First-principles data

[DD-PBE0 on HSE06 geometries] 4H-silicon carbide, iridium replacing silicon (Ir(Si)), 4H polytype, charge 0, spin 1/2, on the hexagonal site of Si, about Cs symmetry, nucleus: Si with 4 C at 1.88 to 1.89 Å, 3.11 Å from the atom with the most spin (remark: the isotropic part lacks core polarization): Fermi-contact hyperfine coupling a for silicon-29 = -27.9 MHz, ²⁹Si anisotropic hyperfine parameter b (with A∥ = a + 2b) = -1.46 MHz
[PBEsol on HSE06 geometries] diamond cubic Si (Fd-3m), Pt on Si's site next to Sn on Si's site, charge +1, spin 1/2, about Cs symmetry, nucleus: Si with 3 Si at 2.34 to 2.36 Å and 1 Pt at 2.35 Å, with the most spin (remark: the isotropic part lacks core polarization): Fermi-contact hyperfine coupling a for silicon-29 = -40.2 MHz, ²⁹Si anisotropic hyperfine parameter b (with A∥ = a + 2b) = -20.4 MHz
[DFT-HSE06] beta-silicon nitride, silicon–titanium complex (Si(N)–Ti(Si)), charge 0, spin 1/2, on the N site with 3 Si at a mean 1.73 Å, about Cs symmetry, nucleus: Si with 3 N at 1.85 to 1.99 Å, part of the defect, 2.64 Å from the atom with the most spin (remark: the isotropic part lacks core polarization): Fermi-contact hyperfine coupling a for silicon-29 = 4.34 MHz, ²⁹Si anisotropic hyperfine parameter b (with A∥ = a + 2b) = -1.93 MHz
[DFT-HSE06] zinc-blende Si₀.₅Ge₀.₅ (F4̄3m), cobalt interstitial (Coᵢ), an ordered alloy, charge +1, spin 1, about Td symmetry, nucleus: Si with 4 Ge at 2.40 to 2.44 Å and 1 Co at 2.45 Å, 2.45 Å from the atom with the most spin, mean of 4 alike (remark: the isotropic part lacks core polarization): Fermi-contact hyperfine coupling a for silicon-29 = -5.58 MHz, ²⁹Si anisotropic hyperfine parameter b (with A∥ = a + 2b) = 0.70 MHz
[r2SCAN on HSE06 geometries] α-quartz SiO2 (P3221), N on O's site next to Zr on Si's site, charge +2, spin 1/2, about C1 symmetry, nucleus: Si with 3 O at 1.58 to 1.69 Å and 1 N at 1.79 Å, 1.79 Å from the atom with the most spin (remark: the isotropic part lacks core polarization): Fermi-contact hyperfine coupling a for silicon-29 = 16.3 MHz, ²⁹Si anisotropic hyperfine parameter b (with A∥ = a + 2b) = -1.51 MHz